crystal, space group, system, method, remark, result
Ca₅Mg₄Rh₄(110) surface, "I4/m, No. 87", "top layer Ca, then Ca and Rh", r2SCAN, -, work function φ 2.6 eV
Ga4SiO8, C2/m, "interstitial O, in the growth that favours it most", r2SCAN with HSE06 band edges, -, formation energy at the VBM for charge state +1 1.52 eV; formation energy at the VBM for charge state 0 3.33 eV; formation energy at the VBM for charge state -1 5.64 eV; formation energy at the VBM for charge state -2 7.56 eV
β-Ga₂O₃, -, "helium interstitial migration, q = 0", RPA+ on HSE06's orbitals, this method missed its lab check, migration energy along the [0 1 0] direction 0.61 eV
Sc₅NiPd₄(100) surface, "P4/mmm, No. 123", "top layer NiPd₄, then 5 Sc and, on the other side, top layer 5 Sc, then NiPd₄", r2SCAN, -, mean surface energy γ 1.75 J/m^2; mean direction-averaged surface stress (tensile positive) 1.1 N/m
KBePO₄, "Pna2₁, No. 33", "point defect C_O, 4a site at (0.01, 0.59, 0.01)", r2SCAN with HSE06 band edges, -, zero-phonon line for hole capture in charge state 0 3.99 eV; reorganisation energy λ for hole capture by a centre of charge 0 1.32 eV; avg. phonon energy (h⁺ capture at q = 0) 100 meV; lower-bound Huang-Rhys factor for capture of a hole by the defect with charge 0 13.2; classical hole capture barrier (q = 0) 1.34 eV; luminescence peak if a centre of charge 0 captures a hole radiatively 2.66 eV
MnPtTeO₆(0001) surface, "P3̄1c, No. 163", "top layer half a plane of Mn, then 3 O, from the bulk band edges", r2SCAN+U, -, conduction band minimum below the vacuum level 4.0 eV
Ti₃Ge(100) surface, "I4̄, No. 82", "top layer Ti, then Ge and Ti", r2SCAN, -, local moment on the titanium atoms nearest the surface 1.03 Bohr magnetons
La₃AgO₆, "P2/m, No. 10", "point defect V_La, 2n position, fractional coordinates 0.39, 0.5, 0.23", r2SCAN with HSE06 band edges, further charges may be stable, no. of unpaired electrons for defect charge +1 2; no. of unpaired electrons for defect charge 0 1; no. of unpaired electrons for defect charge -1 0.00; no. of unpaired electrons for defect charge -3 0.00